First-principles data

We ran r²SCAN on HSE06 geometries on Ag on Si's site in 4H-SiC in P63mc (4H polytype, charge -2, spin 1/2, on the hexagonal site of Si, about C1 symmetry) and found that its total spin population on the Ag atoms is 0.19 electrons, its total spin population on the C atoms is 0.75 electrons and its total spin population on the Si atoms is 0.06 electrons. We ran DD-PBE0 on HSE06 geometries on Ag at the In position in bixbyite In2O3 in Ia-3 (charge +1, spin 1/2, on the In site with 6 O at a mean 2.18 Å, about Ci symmetry) and found that its total spin population on the Ag atoms is 0.29 electrons, its total spin population on the In atoms is -0.01 electrons and its total spin population on the O atoms is 0.72 electrons.